First-principles data

- reaction Ti(CH3)Cl3(g) + 2 SiHCl3(g) + 4 H2(g) → TiSi2(s) + CH4(g) + 9 HCl(g): ωB97M-V with measured sublimation enthalpies and rev-vdW-DF2's formation energy of the solid (remark: this method missed its lab check) reaction enthalpy at 298 K 4.99 eV
- reaction WH2Cp2(g) + 10 H2O(g) → W(s) + 10 CO(g) + 16 H2(g): ωB97M(2) with measured sublimation enthalpies (remark: the same calculation in ωB97M-V missed its lab check) reaction enthalpy at 298 K 11.40 eV
- reaction 5 Ti(CH3)2Cp2(g) + 3/2 Si3H8(g) → Ti5Si3(s) + 10 CpH(g) + 5 C2H4(g) + 3 H2(g) + 3/2 SiH4(g): ωB97M(2) with measured sublimation enthalpies and rev-vdW-DF2's formation energy of the solid (remark: the same calculation in ωB97M-V missed its lab check) reaction enthalpy at 298 K 6.78 eV
- reaction 2 Ni(Me-amd)2(g) + 11/2 [AlH(CH3)2]2(g) → Ni2Al3(s) + 2 Al(Me-amd)(CH3)2(g) + 6 Al(CH3)3(g) + 2 CH3NC(CH3)NCH2(g) + 13/2 H2(g), Me-amd: N,N'-dimethylacetamidinate: CCSD(T) with measured sublimation enthalpies and rev-vdW-DF2's formation energy of the solid reaction enthalpy at 298 K -1.54 eV
- reaction 5 Al(CH3CH(CH2)CH3)3(g) + TiI4(g) → TiAl(s) + 4 Al(CH3CH(CH2)CH3)2I(g) + 7 CH3C(CH2)CH3(g) + 7/2 H2(g): ωB97M-V with measured sublimation enthalpies and rev-vdW-DF2's formation energy of the solid (remark: this method missed its lab check) reaction enthalpy at 298 K 2.61 eV
- reaction Co(iPr-amd)2(g) → Co(s) + 2 CH3CN(g) + 5 C2H4(g) + 2 HCN(g) + 3 H2(g), iPr-amd: N,N'-diisopropylacetamidinate: ωB97M(2) with measured sublimation enthalpies (remark: the same calculation in ωB97M-V missed its lab check) reaction enthalpy at 298 K 8.74 eV
- the reaction Co(EtCp)2(g) + 2 SiH3CH3(g) → CoSi2(s) + 2 cyclo[C(CHCH3)CHCHCHCH](g) + 2/7 cyclo[C(CCH2)CHCHCHCH](g) + 43/7 H2(g): ωB97M(2) with measured sublimation enthalpies and rev-vdW-DF2's formation energy of the solid (remark: the same calculation in ωB97M-V missed its lab check) reaction enthalpy at 298 K 3.90 eV
- the reaction Ni(iPr-amd)2(g) + 3 Al(C2H5)3(g) → NiAl(s) + 2 Al(iPr-amd)(C2H5)2(g) + 5 C2H4(g) + 5/2 H2(g), iPr-amd: N,N'-diisopropylacetamidinate: ωB97M-V with measured sublimation enthalpies and rev-vdW-DF2's formation energy of the solid (remark: this method missed its lab check) reaction enthalpy at 298 K -1.82 eV
- reaction Pt(CH3)3Cp(g) + 8 NH3(g) → Pt(s) + 8 HCN(g) + 15 H2(g): ωB97M(2) with measured sublimation enthalpies (remark: the same calculation in ωB97M-V missed its lab check) reaction enthalpy at 298 K 12.96 eV
- reaction 9 Cu(P(CH3)3)Cp(g) + 7 Al(CH3)3(g) → Cu9Al4(s) + 3 Al(CH3)2Cp(g) + 6 CpH(g) + 9 P(CH3)3(g) + 15/2 C2H4(g) + 9/2 H2(g): CCSD(T) with measured sublimation enthalpies and rev-vdW-DF2's formation energy of the solid reaction enthalpy at 298 K 5.83 eV
- reaction MoO₂Br₂(g) + 8/3 SiH₃CH₃(g) → MoSi₂(s) + 2/3 SiBr₃CH₃(g) + 2 CO(g) + 7 H₂(g): ωB97M-V with measured sublimation enthalpies and rev-vdW-DF2's formation energy of the solid (remark: this method missed its lab check) reaction enthalpy at 298 K -0.41 eV
- reaction Ru(C6H6)(chd)(g) + 17/2 CH3OH(g) → Ru(s) + 17/2 CO(g) + 12 CH4(g), chd: 1,3-cyclohexadiene: ωB97M(2) with measured sublimation enthalpies (remark: the same calculation in ωB97M-V missed its lab check) reaction enthalpy at 298 K -3.70 eV
- the reaction Ni(Me-amd)2(g) + 8 O3(g) → Ni(s) + 4 CO2(g) + 4 HCN(g) + 7 H2(g) + 8 O2(g), Me-amd: N,N'-dimethylacetamidinate: ωB97M(2) with measured sublimation enthalpies (remark: the same calculation in ωB97M-V missed its lab check) reaction enthalpy at 298 K -26.02 eV
- reaction Ir(CH2CHCH2)(CO)3(g) + HCHO(g) → Ir(s) + CH2CCH2(g) + 4 CO(g) + 3/2 H2(g): ωB97M(2) with measured sublimation enthalpies (remark: the same calculation in ωB97M-V missed its lab check) reaction enthalpy at 298 K 3.22 eV
- reaction Al(CH3CH(CH2)CH3)3(g) + 1/4 [CuCl]4(g) → Cu(s) + Al(CH3CH(CH2)CH3)2Cl(g) + CH3C(CH2)CH3(g) + 1/2 H2(g): ωB97M-V with measured sublimation enthalpies (remark: this method missed its lab check) reaction enthalpy at 298 K -0.51 eV
- reaction 6 AlH3(N(CH3)3)(g) + 1/3 Ru3(CO)12(g) → RuAl6(s) + 6 N(CH3)3(g) + 4 CO(g) + 9 H2(g): ωB97M-V with measured sublimation enthalpies and rev-vdW-DF2's formation energy of the solid (remark: this method missed its lab check) reaction enthalpy at 298 K 0.25 eV
- reaction Rh(EtCp)(CO)2(g) → Rh(s) + cyclo[C(CHCH3)CHCHCHCH](g) + 2 CO(g) + 1/2 H2(g): ωB97M-V with measured sublimation enthalpies (remark: this method missed its lab check) reaction enthalpy at 298 K 1.44 eV
- reaction 2 Co(iPr-amd)2(g) + 1/2 Si2Cl6(g) → Co2Si(s) + 7/2 CH3CH(CH3)NC(CH3)NC(CH3)CH3(g) + CH3CHCH2(g) + 1/2 CH3CN(g) + 3 HCl(g) + 1/2 NH3(g), iPr-amd: N,N'-diisopropylacetamidinate: ωB97M-V with measured sublimation enthalpies and rev-vdW-DF2's formation energy of the solid (remark: this method missed its lab check) reaction enthalpy at 298 K 3.16 eV
- reaction Sc(Me-amd)Cp2(g) + 3 [AlCl3]2(g) + 8 H2(g) → Al3Sc(s) + Al(Me-amd)Cl2(g) + 2 AlCp(g) + 16 HCl(g), Me-amd: N,N'-dimethylacetamidinate: ωB97M(2) with measured sublimation enthalpies and rev-vdW-DF2's formation energy of the solid (remark: the same calculation in ωB97M-V missed its lab check) reaction enthalpy at 298 K 22.43 eV
- reaction Co(iPr-dad)2(g) + 3/2 Al(CH3)2Cl(g) → CoAl(s) + 1/2 AlCl3(g) + 13/6 CH3CHCH2(g) + 5/2 C2H4(g) + 4 HCN(g) + 7/2 CH4(g), iPr-dad: 1,4-diisopropyl-1,4-diazabutadiene: ωB97M(2) with measured sublimation enthalpies and rev-vdW-DF2's formation energy of the solid (remark: the same calculation in ωB97M-V missed its lab check) reaction enthalpy at 298 K 4.60 eV
- reaction 3/2 ScCp2Cl(g) + SiH4(g) → ScSi(s) + 1/2 ScCl3(g) + 3 CpH(g) + 1/2 H2(g): ωB97M(2) with measured sublimation enthalpies and rev-vdW-DF2's formation energy of the solid (remark: the same calculation in ωB97M-V missed its lab check) reaction enthalpy at 298 K 2.78 eV